Relaxed structures from a DFT study of the etch step (*N)2(*NH)Si(NH2) + HF(g) + MeOH(g) → (*N)2(*NH)SiF + CH3OH(g) + NH3(g) (HF replacing NH2, with MeOH as the proton's relay) on β-Si3N4(0001) with 6.0 NH2 and 6.0 NH per nm²

They can include metastable forms and reference structures, such as a clean host or a free molecule. Learned potentials proposed many of the starting structures, and made any amorphous part.

A slab (CFH50N69OSi45), relaxed in r2SCAN+rVV10 with the first 60 atoms held:
167
Lattice="13.1581 0 0 -6.5791 11.3953 0 0 0 25" pbc="T T F"
H 10.907 0.976 6
H 6.859 1.361 6
H 1.971 1.461 6
H 4.328 4.775 6
H 0.28 5.159 6
H 8.55 5.26 6
H -2.251 8.573 6
H 6.859 8.958 6
H 1.971 9.058 6
H 4.546 1.866 6.36
H -0.657 2.727 6.36
H 9.269 3.005 6.359
H -2.033 5.664 6.36
H 5.922 6.525 6.36
H 2.689 6.803 6.359
H 4.546 9.463 6.36
H -0.657 10.323 6.36
H -3.89 10.602 6.359
N 8.772 0 7.197
Si 10.487 0.212 7.197
Si 7.731 1.379 7.197
Si 1.52 2.207 7.197
N -0.203 2.392 7.197
N 4.609 2.426 7.197
N 8.752 2.779 7.197
N 2.193 3.798 7.197
Si 3.908 4.011 7.197
Si 1.152 5.177 7.197
Si 8.099 6.006 7.197
N -1.97 6.225 7.197
N 6.376 6.191 7.197
N 2.173 6.577 7.197
N -4.386 7.597 7.197
Si -2.672 7.809 7.197
Si 7.731 8.975 7.197
Si 1.52 9.804 7.197
N -0.203 9.989 7.197
N 4.609 10.023 7.197
N -4.406 10.375 7.197
N 4.386 0 8.649
N 10.985 1.02 8.649
N 1.97 1.372 8.649
N 6.783 1.406 8.649
Si 5.059 1.591 8.649
Si -1.152 2.42 8.649
Si 9.251 3.586 8.649
N -2.193 3.799 8.649
N 4.406 4.818 8.649
N 0.203 5.205 8.649
N 8.549 5.171 8.649
Si -1.52 5.389 8.649
Si 5.427 6.218 8.649
Si 2.672 7.384 8.649
N 4.386 7.597 8.649
N -2.173 8.617 8.649
N 1.97 8.969 8.649
N 6.782 9.003 8.649
Si 5.059 9.188 8.649
Si -1.152 10.017 8.649
Si -3.908 11.183 8.649
Si 10.488 0.204 10.103
Si 7.74 1.385 10.098
Si 1.511 2.21 10.095
N -0.217 2.392 10.105
N 4.615 2.414 10.097
N 8.755 2.793 10.094
N 2.193 3.799 10.113
Si 3.912 4.002 10.099
Si 1.161 5.189 10.096
Si 8.083 6.007 10.1
N -1.963 6.21 10.094
N 6.359 6.192 10.096
N 2.18 6.593 10.1
N 8.772 7.594 10.123
Si -2.667 7.795 10.099
Si 7.738 8.982 10.103
Si 1.509 9.802 10.105
N -0.217 9.985 10.092
N 4.618 10.013 10.101
N -4.397 10.385 10.092
N 2.192 11.392 10.116
N 1.984 1.377 11.543
N 6.797 1.408 11.549
Si 5.081 1.583 11.55
N 0.211 5.202 11.544
Si -3.902 11.19 11.548
N 10.952 1.022 11.556
Si -1.174 2.404 11.56
Si 9.239 3.603 11.554
N 4.4 4.809 11.551
N 8.528 5.178 11.555
Si -1.506 5.384 11.555
Si 5.412 6.208 11.557
Si 2.663 7.405 11.568
N -2.175 8.6 11.551
N 1.957 8.978 11.561
N 6.802 9.004 11.56
Si 5.082 9.188 11.562
Si -1.157 9.996 11.552
N 10.958 3.799 11.654
N 4.385 7.599 11.661
N -2.185 11.39 11.652
N -0.155 2.371 12.94
N 4.594 2.473 12.925
N 8.728 2.737 12.94
N 6.418 6.21 12.944
N -2.007 6.255 12.938
N -0.156 9.988 12.93
N 4.617 10.092 12.933
N -4.397 10.336 12.945
Si 10.468 0.23 13.029
Si 7.72 1.356 13.012
Si 1.536 2.209 12.986
Si 3.897 4.029 13.016
Si 1.145 5.15 13.002
Si 8.116 6.012 13.017
N 2.151 6.529 12.956
Si -2.68 7.822 13.015
Si 7.726 8.971 13.03
Si 1.539 9.803 13.04
N 8.765 0.001 13.144
N 2.191 3.787 13.1
N -4.386 7.599 13.168
H 9.46 2.756 13.645
H -2.409 5.632 13.636
H 2.911 6.463 13.634
H 6.042 6.845 13.643
H -3.615 10.211 13.592
H -0.536 10.59 13.655
H 4.566 1.896 13.754
H -0.702 2.288 13.792
H 4.718 9.547 13.78
H 2.643 0.667 14.438
N 6.746 1.305 14.448
N 4.294 4.897 14.444
N 8.681 5.188 14.431
N -2.252 8.733 14.424
N 10.907 1.084 14.47
N 1.96 1.41 14.516
N 0.269 5.167 14.511
N 6.756 8.944 14.466
N 1.908 9.043 14.532
H 8.325 4.259 14.601
H -0.426 4.429 14.571
H 5.263 5.105 14.631
H 1.817 8.04 14.592
H -1.271 8.885 14.612
H -0.229 6.038 14.657
H 6.317 2.163 14.763
H 11.771 0.799 14.935
H 6.546 9.863 14.853
H 0.946 0.785 15.137
H 2.711 9.361 15.051
H 7.182 0.822 15.222
H 10.165 1.084 15.158
H 2.284 2.129 15.172
H 7.202 8.407 15.199
H 3.782 4.63 15.278
H 8.663 5.745 15.275
H -2.743 8.455 15.263
F 0.15 0.275 15.685
H 1.476 4.381 15.684
O 2.067 3.839 16.261
H 0.507 2.819 17.206
C 1.334 3.503 17.431
H 0.937 4.396 17.925
H 2.014 3.001 18.119

A slab (CFH50N69OSi45), relaxed in r2SCAN+rVV10 with the first 60 atoms held:
167
Lattice="13.1581 0 0 -6.5791 11.3953 0 0 0 25" pbc="T T F"
H 10.907 0.976 6
H 6.859 1.361 6
H 1.971 1.461 6
H 4.328 4.775 6
H 0.28 5.159 6
H 8.55 5.26 6
H -2.251 8.573 6
H 6.859 8.958 6
H 1.971 9.058 6
H 4.546 1.866 6.36
H -0.657 2.727 6.36
H 9.269 3.005 6.359
H -2.033 5.664 6.36
H 5.922 6.525 6.36
H 2.689 6.803 6.359
H 4.546 9.463 6.36
H -0.657 10.323 6.36
H -3.89 10.602 6.359
N 8.772 0 7.197
Si 10.487 0.212 7.197
Si 7.731 1.379 7.197
Si 1.52 2.207 7.197
N -0.203 2.392 7.197
N 4.609 2.426 7.197
N 8.752 2.779 7.197
N 2.193 3.798 7.197
Si 3.908 4.011 7.197
Si 1.152 5.177 7.197
Si 8.099 6.006 7.197
N -1.97 6.225 7.197
N 6.376 6.191 7.197
N 2.173 6.577 7.197
N -4.386 7.597 7.197
Si -2.672 7.809 7.197
Si 7.731 8.975 7.197
Si 1.52 9.804 7.197
N -0.203 9.989 7.197
N 4.609 10.023 7.197
N -4.406 10.375 7.197
N 4.386 0 8.649
N 10.985 1.02 8.649
N 1.97 1.372 8.649
N 6.783 1.406 8.649
Si 5.059 1.591 8.649
Si -1.152 2.42 8.649
Si 9.251 3.586 8.649
N -2.193 3.799 8.649
N 4.406 4.818 8.649
N 0.203 5.205 8.649
N 8.549 5.171 8.649
Si -1.52 5.389 8.649
Si 5.427 6.218 8.649
Si 2.672 7.384 8.649
N 4.386 7.597 8.649
N -2.173 8.617 8.649
N 1.97 8.969 8.649
N 6.782 9.003 8.649
Si 5.059 9.188 8.649
Si -1.152 10.017 8.649
Si -3.908 11.183 8.649
N 8.772 0.002 10.12
Si 10.491 0.202 10.102
Si 7.739 1.39 10.102
Si 1.507 2.209 10.097
N -0.219 2.39 10.096
N 4.618 2.415 10.098
N 8.756 2.795 10.095
N 2.193 3.797 10.123
Si 3.911 4.001 10.099
Si 1.155 5.186 10.106
Si 8.084 6.007 10.102
N -1.96 6.209 10.097
N 6.358 6.192 10.096
N 2.181 6.588 10.095
N -4.386 7.597 10.129
Si -2.664 7.794 10.101
Si 7.74 8.987 10.101
Si 1.508 9.809 10.098
N -0.218 9.986 10.093
N 4.62 10.013 10.094
N -4.396 10.39 10.096
Si 2.667 7.407 11.546
N 1.965 8.984 11.549
N 10.979 1.005 11.555
N 1.964 1.38 11.551
N 6.8 1.407 11.556
Si 5.084 1.586 11.553
Si -1.173 2.407 11.552
Si 9.239 3.603 11.559
N 4.4 4.81 11.552
N 0.218 5.204 11.561
N 8.524 5.177 11.558
Si -1.499 5.382 11.561
Si 5.412 6.211 11.557
N -2.171 8.599 11.555
N 6.799 9.022 11.558
Si 5.078 9.192 11.557
Si -1.16 10 11.554
Si -3.905 11.199 11.555
N 4.392 -0.001 11.653
N 10.959 3.798 11.652
N 4.387 7.605 11.652
N -0.161 2.388 12.924
N 4.59 2.475 12.927
N 8.733 2.733 12.941
N -2.015 6.249 12.943
N 6.413 6.227 12.947
N 2.141 6.539 12.916
N -0.155 9.999 12.936
N 4.579 10.063 12.941
N -4.394 10.329 12.949
Si 10.483 0.238 13.033
Si 7.722 1.359 13.027
Si 1.529 2.225 12.998
Si 3.885 4.027 13.012
Si 1.133 5.167 13.049
Si 8.113 6.009 13.022
Si -2.681 7.82 13.018
Si 7.727 8.966 13.02
Si 1.542 9.807 13.013
N 2.189 3.8 13.156
N -4.388 7.6 13.178
N 2.198 11.392 13.169
H 9.484 2.702 13.63
H -2.437 5.618 13.624
H 6.101 6.944 13.603
H 4.211 9.427 13.645
H -3.614 10.232 13.601
H -0.5 10.67 13.621
H 4.477 1.881 13.739
H -0.573 2.878 13.71
H 2.667 6.806 13.736
H 1.748 0.396 14.43
N 6.756 1.249 14.449
N 8.676 5.182 14.429
N -2.253 8.734 14.423
N 6.728 8.897 14.43
N 2.065 8.97 14.444
N 10.871 1.126 14.452
N 1.865 1.403 14.513
N 4.399 4.735 14.516
N 0.288 5.214 14.529
H 5.322 5.155 14.476
H 8.354 4.237 14.581
H -0.531 5.793 14.619
H -1.273 8.93 14.567
H 6.094 9.668 14.585
H 1.54 8.149 14.714
H 11.804 1.346 14.771
H 6.152 1.983 14.787
H 2.765 1.611 14.953
H 3.752 5.38 14.951
H 0.265 4.407 15.14
H 7.202 0.791 15.231
H 10.26 0.967 15.239
H 2.176 9.581 15.242
H 8.637 5.724 15.281
H -2.69 8.415 15.276
H 7.234 8.673 15.277
H 0.878 1.96 15.381
H 4.334 3.302 15.554
F 0.123 2.433 15.93
O 4.269 2.405 15.98
H 2.626 2.977 17.139
C 3.633 2.557 17.241
H 3.548 1.568 17.692
H 4.221 3.193 17.911

A slab (H45N69Si45), relaxed in r2SCAN+rVV10 with the first 60 atoms held:
159
Lattice="13.1581 0 0 -6.5791 11.3953 0 0 0 25" pbc="T T F"
H 10.907 0.976 6
H 6.859 1.361 6
H 1.971 1.461 6
H 4.328 4.775 6
H 0.28 5.159 6
H 8.55 5.26 6
H -2.251 8.573 6
H 6.859 8.958 6
H 1.971 9.058 6
H 4.546 1.866 6.36
H -0.657 2.727 6.36
H 9.269 3.005 6.359
H -2.033 5.664 6.36
H 5.922 6.525 6.36
H 2.689 6.803 6.359
H 4.546 9.463 6.36
H -0.657 10.323 6.36
H -3.89 10.602 6.359
N 8.772 0 7.197
Si 10.487 0.212 7.197
Si 7.731 1.379 7.197
Si 1.52 2.207 7.197
N -0.203 2.392 7.197
N 4.609 2.426 7.197
N 8.752 2.779 7.197
N 2.193 3.798 7.197
Si 3.908 4.011 7.197
Si 1.152 5.177 7.197
Si 8.099 6.006 7.197
N -1.97 6.225 7.197
N 6.376 6.191 7.197
N 2.173 6.577 7.197
N -4.386 7.597 7.197
Si -2.672 7.809 7.197
Si 7.731 8.975 7.197
Si 1.52 9.804 7.197
N -0.203 9.989 7.197
N 4.609 10.023 7.197
N -4.406 10.375 7.197
N 4.386 0 8.649
N 10.985 1.02 8.649
N 1.97 1.372 8.649
N 6.783 1.406 8.649
Si 5.059 1.591 8.649
Si -1.152 2.42 8.649
Si 9.251 3.586 8.649
N -2.193 3.799 8.649
N 4.406 4.818 8.649
N 0.203 5.205 8.649
N 8.549 5.171 8.649
Si -1.52 5.389 8.649
Si 5.427 6.218 8.649
Si 2.672 7.384 8.649
N 4.386 7.597 8.649
N -2.173 8.617 8.649
N 1.97 8.969 8.649
N 6.782 9.003 8.649
Si 5.059 9.188 8.649
Si -1.152 10.017 8.649
Si -3.908 11.183 8.649
N 8.772 0 10.13
Si 10.493 0.2 10.102
Si 7.738 1.39 10.102
Si 1.506 2.208 10.102
N -0.219 2.391 10.095
N 4.618 2.413 10.095
N 8.759 2.792 10.095
N 2.193 3.798 10.131
Si 3.914 3.999 10.102
Si 1.159 5.189 10.102
Si 8.085 6.006 10.102
N -1.962 6.211 10.095
N 6.36 6.19 10.095
N 2.181 6.591 10.095
N -4.386 7.597 10.13
Si -2.665 7.797 10.102
Si 7.738 8.987 10.102
Si 1.506 9.805 10.102
N -0.219 9.988 10.095
N 4.617 10.01 10.095
N -4.398 10.389 10.095
N 4.386 0 11.649
N 10.99 1.003 11.556
N 1.953 1.376 11.556
N 6.795 1.42 11.556
Si 5.075 1.587 11.556
Si -1.163 2.408 11.556
Si 9.246 3.601 11.556
N -2.193 3.798 11.649
N 4.411 4.801 11.556
N 0.216 5.218 11.556
N 8.531 5.175 11.556
Si -1.504 5.385 11.556
Si 5.416 6.207 11.556
Si 2.667 7.4 11.556
N 4.386 7.597 11.649
N -2.168 8.599 11.556
N 1.952 8.973 11.556
N 6.795 9.017 11.556
Si 5.075 9.184 11.556
Si -1.163 10.005 11.556
Si -3.912 11.199 11.556
N -0.157 2.419 12.938
N 4.562 2.453 12.938
N 8.754 2.724 12.938
N 6.422 6.219 12.938
N -2.018 6.25 12.938
N 2.173 6.523 12.938
N -0.157 10.017 12.938
N 4.562 10.049 12.938
N -4.404 10.322 12.938
Si 10.477 0.227 13.019
Si 7.723 1.363 13.019
Si 1.538 2.209 13.019
Si 3.898 4.026 13.019
Si 1.144 5.161 13.019
Si 8.117 6.008 13.018
Si -2.681 7.824 13.019
Si 7.724 8.96 13.018
Si 1.537 9.806 13.019
N 8.772 0 13.184
N 2.193 3.798 13.184
N -4.386 7.597 13.183
H 4.146 1.82 13.62
H 9.511 2.679 13.619
H -0.497 3.097 13.619
H -2.438 5.618 13.619
H 2.929 6.479 13.62
H 6.084 6.899 13.619
H 4.145 9.416 13.62
H -3.647 10.275 13.619
H -0.497 10.694 13.62
N 10.916 1.129 14.427
N 6.722 1.293 14.426
N 2.099 1.376 14.426
N 4.337 4.929 14.426
N 0.141 5.089 14.425
N 8.679 5.175 14.426
N -2.242 8.726 14.427
N 6.721 8.89 14.426
N 2.098 8.973 14.427
H 1.787 0.424 14.558
H 11.896 1.332 14.562
H 6.055 2.04 14.56
H 8.367 4.223 14.556
H 5.316 5.137 14.56
H -0.528 5.833 14.56
H 1.783 8.023 14.562
H -1.262 8.93 14.56
H 6.053 9.636 14.557
H 10.481 0.809 15.28
H 7.216 1.08 15.281
H 2.036 1.91 15.282
H 3.901 4.616 15.281
H 0.628 4.866 15.281
H 8.61 5.708 15.281
H -2.673 8.402 15.281
H 7.219 8.683 15.281
H 2.037 9.51 15.281

A slab (CFH50N69OSi45), relaxed in r2SCAN+rVV10 with the first 60 atoms held:
167
Lattice="13.1581 0 0 -6.5791 11.3953 0 0 0 25" pbc="T T F"
H 10.907 0.976 6
H 6.859 1.361 6
H 1.971 1.461 6
H 4.328 4.775 6
H 0.28 5.159 6
H 8.55 5.26 6
H -2.251 8.573 6
H 6.859 8.958 6
H 1.971 9.058 6
H 4.546 1.866 6.36
H -0.657 2.727 6.36
H 9.269 3.005 6.359
H -2.033 5.664 6.36
H 5.922 6.525 6.36
H 2.689 6.803 6.359
H 4.546 9.463 6.36
H -0.657 10.323 6.36
H -3.89 10.602 6.359
N 8.772 0 7.197
Si 10.487 0.212 7.197
Si 7.731 1.379 7.197
Si 1.52 2.207 7.197
N -0.203 2.392 7.197
N 4.609 2.426 7.197
N 8.752 2.779 7.197
N 2.193 3.798 7.197
Si 3.908 4.011 7.197
Si 1.152 5.177 7.197
Si 8.099 6.006 7.197
N -1.97 6.225 7.197
N 6.376 6.191 7.197
N 2.173 6.577 7.197
N -4.386 7.597 7.197
Si -2.672 7.809 7.197
Si 7.731 8.975 7.197
Si 1.52 9.804 7.197
N -0.203 9.989 7.197
N 4.609 10.023 7.197
N -4.406 10.375 7.197
N 4.386 0 8.649
N 10.985 1.02 8.649
N 1.97 1.372 8.649
N 6.783 1.406 8.649
Si 5.059 1.591 8.649
Si -1.152 2.42 8.649
Si 9.251 3.586 8.649
N -2.193 3.799 8.649
N 4.406 4.818 8.649
N 0.203 5.205 8.649
N 8.549 5.171 8.649
Si -1.52 5.389 8.649
Si 5.427 6.218 8.649
Si 2.672 7.384 8.649
N 4.386 7.597 8.649
N -2.173 8.617 8.649
N 1.97 8.969 8.649
N 6.782 9.003 8.649
Si 5.059 9.188 8.649
Si -1.152 10.017 8.649
Si -3.908 11.183 8.649
N 8.772 0.001 10.126
Si 10.492 0.201 10.104
Si 7.74 1.39 10.101
Si 1.506 2.213 10.087
N -0.219 2.389 10.096
N 4.614 2.414 10.098
N 8.758 2.795 10.096
N 2.191 3.799 10.123
Si 3.911 4.004 10.103
Si 1.157 5.193 10.108
Si 8.083 6.007 10.102
N -1.96 6.21 10.097
N 6.359 6.192 10.096
N 2.181 6.593 10.096
N -4.387 7.597 10.129
Si -2.665 7.794 10.101
Si 7.737 8.985 10.102
Si 1.51 9.805 10.102
N -0.216 9.987 10.093
N 4.619 10.012 10.095
N -4.396 10.386 10.093
N 1.967 1.373 11.536
Si -3.9 11.191 11.548
N 10.98 1.006 11.558
N 6.798 1.41 11.557
Si 5.079 1.585 11.552
Si -1.172 2.407 11.552
Si 9.245 3.609 11.557
N 4.399 4.809 11.555
N 0.222 5.217 11.563
N 8.532 5.181 11.557
Si -1.494 5.387 11.563
Si 5.412 6.208 11.559
Si 2.666 7.4 11.561
N -2.173 8.602 11.554
N 1.957 8.979 11.556
N 6.796 9.028 11.558
Si 5.073 9.189 11.56
Si -1.157 9.999 11.553
N -2.186 11.39 11.648
N -2.193 3.801 11.653
N 4.386 7.602 11.652
Si 1.537 2.253 12.946
N -0.153 2.387 12.926
N 4.566 2.465 12.923
N 8.744 2.737 12.94
N 6.42 6.214 12.939
N -2.014 6.257 12.939
N 2.16 6.534 12.939
N -0.152 10.01 12.936
N 4.571 10.062 12.942
Si 10.483 0.238 13.035
Si 7.731 1.366 13.017
Si 3.904 4.041 13.034
Si 8.115 6.013 13.021
Si -2.682 7.822 13.016
Si 7.719 8.965 13.023
Si 1.545 9.803 13.025
N -4.394 10.334 12.953
Si 1.135 5.172 13.054
N 8.772 0.002 13.185
N 2.197 3.802 13.152
N -4.388 7.606 13.178
H 9.503 2.69 13.62
H -2.418 5.626 13.63
H 6.063 6.862 13.639
H 4.169 9.428 13.632
H -3.595 10.204 13.579
H -0.527 10.639 13.641
H -0.521 2.965 13.677
H 2.886 6.52 13.655
H 4.657 1.917 13.768
H 1.717 0.342 14.302
N 10.884 1.141 14.446
N 8.688 5.193 14.429
N -2.256 8.746 14.419
N 6.728 8.908 14.433
N 2.099 8.98 14.434
N 1.86 1.344 14.465
N 6.742 1.342 14.452
N 4.316 4.892 14.46
N 0.233 5.136 14.49
H 8.393 4.24 14.577
H 5.284 5.109 14.641
H 1.777 8.04 14.613
H -1.271 8.888 14.593
H 6.061 9.652 14.58
H 11.826 1.385 14.718
H 6.351 2.228 14.743
H -0.539 5.757 14.654
H 2.778 1.489 14.875
H 0.297 4.367 15.148
H 7.216 0.918 15.239
H 1.117 1.815 15.212
H 10.326 0.932 15.26
H 3.825 4.549 15.284
H 8.652 5.731 15.283
H -2.731 8.447 15.261
H 7.213 8.671 15.286
H 2.127 9.532 15.279
F 0.373 2.567 15.965
H 1.856 3.123 16.451
O 2.82 3.277 16.59
C 3.026 3.542 17.965
H 4.099 3.661 18.128
H 2.525 4.464 18.28
H 2.671 2.72 18.597

A slab (H45N69Si45), relaxed in r2SCAN+rVV10 with the first 60 atoms held:
159
Lattice="13.1581 0 0 -6.5791 11.3953 0 0 0 25" pbc="T T F"
H 10.907 0.976 6
H 6.859 1.361 6
H 1.971 1.461 6
H 4.328 4.775 6
H 0.28 5.159 6
H 8.55 5.26 6
H -2.251 8.573 6
H 6.859 8.958 6
H 1.971 9.058 6
H 4.546 1.866 6.36
H -0.657 2.727 6.36
H 9.269 3.005 6.359
H -2.033 5.664 6.36
H 5.922 6.525 6.36
H 2.689 6.803 6.359
H 4.546 9.463 6.36
H -0.657 10.323 6.36
H -3.89 10.602 6.359
N 8.772 0 7.197
Si 10.487 0.212 7.197
Si 7.731 1.379 7.197
Si 1.52 2.207 7.197
N -0.203 2.392 7.197
N 4.609 2.426 7.197
N 8.752 2.779 7.197
N 2.193 3.798 7.197
Si 3.908 4.011 7.197
Si 1.152 5.177 7.197
Si 8.099 6.006 7.197
N -1.97 6.225 7.197
N 6.376 6.191 7.197
N 2.173 6.577 7.197
N -4.386 7.597 7.197
Si -2.672 7.809 7.197
Si 7.731 8.975 7.197
Si 1.52 9.804 7.197
N -0.203 9.989 7.197
N 4.609 10.023 7.197
N -4.406 10.375 7.197
N 4.386 0 8.649
N 10.985 1.02 8.649
N 1.97 1.372 8.649
N 6.783 1.406 8.649
Si 5.059 1.591 8.649
Si -1.152 2.42 8.649
Si 9.251 3.586 8.649
N -2.193 3.799 8.649
N 4.406 4.818 8.649
N 0.203 5.205 8.649
N 8.549 5.171 8.649
Si -1.52 5.389 8.649
Si 5.427 6.218 8.649
Si 2.672 7.384 8.649
N 4.386 7.597 8.649
N -2.173 8.617 8.649
N 1.97 8.969 8.649
N 6.782 9.003 8.649
Si 5.059 9.188 8.649
Si -1.152 10.017 8.649
Si -3.908 11.183 8.649
N 8.772 0 10.131
Si 10.493 0.2 10.102
Si 7.738 1.39 10.101
Si 1.506 2.208 10.102
N -0.219 2.392 10.095
N 4.618 2.413 10.095
N 8.76 2.792 10.094
N 2.193 3.799 10.131
Si 3.914 3.999 10.102
Si 1.159 5.189 10.102
Si 8.085 6.006 10.102
N -1.962 6.211 10.095
N 6.36 6.19 10.095
N 2.18 6.591 10.095
N -4.386 7.597 10.131
Si -2.665 7.797 10.102
Si 7.738 8.987 10.102
Si 1.506 9.805 10.102
N -0.219 9.988 10.095
N 4.618 10.01 10.095
N -4.398 10.389 10.095
N 4.386 0 11.649
N 10.99 1.002 11.556
N 1.952 1.376 11.556
N 6.795 1.419 11.556
Si 5.075 1.587 11.556
Si -1.163 2.408 11.556
Si 9.246 3.601 11.556
N -2.193 3.798 11.649
N 4.411 4.801 11.556
N 0.215 5.219 11.556
N 8.531 5.174 11.556
Si -1.504 5.385 11.556
Si 5.416 6.207 11.556
Si 2.667 7.4 11.556
N 4.386 7.597 11.649
N -2.168 8.599 11.556
N 1.952 8.973 11.556
N 6.795 9.016 11.556
Si 5.075 9.184 11.556
Si -1.163 10.005 11.556
Si -3.912 11.199 11.557
N -0.156 2.419 12.938
N 4.564 2.453 12.938
N 8.754 2.724 12.938
N -2.019 6.25 12.938
N 6.421 6.218 12.938
N 2.174 6.523 12.938
N -0.157 10.017 12.938
N 4.563 10.049 12.938
N -4.405 10.321 12.938
Si 10.477 0.227 13.019
Si 7.723 1.362 13.018
Si 1.538 2.209 13.019
Si 3.898 4.026 13.019
Si 1.144 5.161 13.019
Si 8.116 6.007 13.019
Si -2.682 7.823 13.019
Si 7.723 8.959 13.019
Si 1.538 9.806 13.019
N 8.772 0 13.184
N 2.193 3.799 13.184
N -4.387 7.596 13.183
H 4.149 1.819 13.62
H 9.511 2.679 13.619
H -0.498 3.093 13.622
H -2.441 5.617 13.617
H 2.931 6.479 13.619
H 6.082 6.897 13.619
H 4.147 9.416 13.62
H -3.648 10.275 13.62
H -0.496 10.696 13.619
N 10.917 1.129 14.426
N 6.722 1.293 14.427
N 2.101 1.378 14.426
N 4.337 4.927 14.427
N 0.141 5.093 14.426
N 8.678 5.174 14.426
N -2.241 8.726 14.426
N 6.722 8.889 14.427
N 2.098 8.973 14.427
H -0.53 5.838 14.548
H 1.791 0.428 14.568
H 11.897 1.331 14.562
H 6.057 2.041 14.561
H 8.368 4.222 14.556
H 5.316 5.132 14.563
H 1.784 8.023 14.561
H -1.261 8.932 14.555
H 6.056 9.636 14.563
H 10.482 0.809 15.28
H 7.218 1.081 15.281
H 2.058 1.917 15.28
H 3.901 4.609 15.281
H 0.637 4.896 15.284
H 8.612 5.707 15.281
H -2.666 8.397 15.282
H 7.218 8.674 15.281
H 2.034 9.509 15.281

A slab (CFH50N69OSi45), relaxed in r2SCAN+rVV10 with the first 60 atoms held:
167
Lattice="13.1581 0 0 -6.5791 11.3953 0 0 0 25" pbc="T T F"
H 10.907 0.976 6
H 6.859 1.361 6
H 1.971 1.461 6
H 4.328 4.775 6
H 0.28 5.159 6
H 8.55 5.26 6
H -2.251 8.573 6
H 6.859 8.958 6
H 1.971 9.058 6
H 4.546 1.866 6.36
H -0.657 2.727 6.36
H 9.269 3.005 6.359
H -2.033 5.664 6.36
H 5.922 6.525 6.36
H 2.689 6.803 6.359
H 4.546 9.463 6.36
H -0.657 10.323 6.36
H -3.89 10.602 6.359
N 8.772 0 7.197
Si 10.487 0.212 7.197
Si 7.731 1.379 7.197
Si 1.52 2.207 7.197
N -0.203 2.392 7.197
N 4.609 2.426 7.197
N 8.752 2.779 7.197
N 2.193 3.798 7.197
Si 3.908 4.011 7.197
Si 1.152 5.177 7.197
Si 8.099 6.006 7.197
N -1.97 6.225 7.197
N 6.376 6.191 7.197
N 2.173 6.577 7.197
N -4.386 7.597 7.197
Si -2.672 7.809 7.197
Si 7.731 8.975 7.197
Si 1.52 9.804 7.197
N -0.203 9.989 7.197
N 4.609 10.023 7.197
N -4.406 10.375 7.197
N 4.386 0 8.649
N 10.985 1.02 8.649
N 1.97 1.372 8.649
N 6.783 1.406 8.649
Si 5.059 1.591 8.649
Si -1.152 2.42 8.649
Si 9.251 3.586 8.649
N -2.193 3.799 8.649
N 4.406 4.818 8.649
N 0.203 5.205 8.649
N 8.549 5.171 8.649
Si -1.52 5.389 8.649
Si 5.427 6.218 8.649
Si 2.672 7.384 8.649
N 4.386 7.597 8.649
N -2.173 8.617 8.649
N 1.97 8.969 8.649
N 6.782 9.003 8.649
Si 5.059 9.188 8.649
Si -1.152 10.017 8.649
Si -3.908 11.183 8.649
Si 10.487 0.197 10.089
Si 7.734 1.389 10.103
Si 1.511 2.207 10.102
N -0.216 2.388 10.092
N 4.62 2.412 10.097
N 8.76 2.787 10.093
N 2.195 3.797 10.122
Si 3.915 3.999 10.103
Si 1.159 5.186 10.106
Si 8.086 6.01 10.099
N -1.961 6.214 10.096
N 6.359 6.189 10.098
N 2.179 6.593 10.096
N -4.387 7.599 10.117
Si -2.668 7.8 10.102
Si 7.739 8.989 10.102
Si 1.502 9.803 10.103
N -0.221 9.989 10.098
N 4.615 10.01 10.096
N -4.399 10.391 10.096
N 2.191 11.394 10.134
N 10.983 1.009 11.544
Si -1.164 2.419 11.541
Si 9.248 3.607 11.546
N 8.539 5.178 11.547
N 1.944 1.375 11.559
N 6.795 1.411 11.561
Si 5.073 1.587 11.561
N -2.191 3.8 11.625
N 4.405 4.8 11.557
N 0.221 5.206 11.562
Si -1.496 5.385 11.551
Si 5.417 6.199 11.565
Si 2.668 7.401 11.557
N -2.174 8.599 11.557
N 1.957 8.981 11.562
N 6.794 9.021 11.554
Si 5.08 9.178 11.554
Si -1.17 10.001 11.56
Si -3.918 11.197 11.563
N 4.382 0 11.655
N 4.388 7.596 11.654
N -0.176 2.402 12.938
N 4.562 2.459 12.941
N 8.76 2.718 12.92
N -2.019 6.251 12.927
N 2.166 6.54 12.94
N -0.163 10.009 12.944
N 4.562 10.052 12.94
N -4.418 10.328 12.947
Si 10.448 0.208 12.96
Si 7.717 1.377 13.028
Si 1.528 2.21 13.022
Si 3.882 4.028 13.023
Si 1.148 5.175 13.045
Si 8.117 6.012 13.012
N 6.419 6.194 12.952
Si -2.685 7.823 13.027
Si 7.72 8.954 13.024
Si 1.527 9.798 13.029
N -4.386 7.596 13.125
N 8.767 0.005 13.203
N 2.177 3.794 13.157
H 4.148 1.827 13.626
H 2.917 6.495 13.627
H 6.095 6.889 13.626
H 4.133 9.417 13.613
H -3.663 10.272 13.63
H -0.522 10.655 13.644
H 9.33 2.95 13.728
H -0.609 2.962 13.668
H -2.056 5.659 13.747
N 6.733 1.323 14.44
N 2.074 1.391 14.436
N 4.285 4.933 14.429
N 6.74 8.836 14.431
N 2.104 8.983 14.44
H 12.082 0.902 14.482
N 11.067 1.007 14.465
N 8.466 5.214 14.521
N 0.314 5.307 14.541
N -2.285 8.69 14.455
H 1.823 0.426 14.587
H 6.042 2.049 14.567
H 5.239 5.184 14.63
H 1.822 8.022 14.574
H 6.062 9.555 14.626
H 10.921 2.222 14.686
H 7.828 4.442 14.684
H 9.398 4.838 14.683
H -0.232 6.151 14.653
H -1.32 8.887 14.665
F 10.882 3.387 14.897
H -0.208 4.537 14.937
H 10.685 0.503 15.262
H 7.21 1.102 15.302
H 2.075 1.932 15.289
H 3.741 4.744 15.258
H -2.817 8.4 15.271
H 7.24 8.527 15.261
H 2.003 9.512 15.295
H 8.541 6.631 15.689
O 8.668 7.386 16.317
C 8.606 6.854 17.628
H 9.36 6.074 17.785
H 7.619 6.432 17.851
H -4.359 7.665 18.33
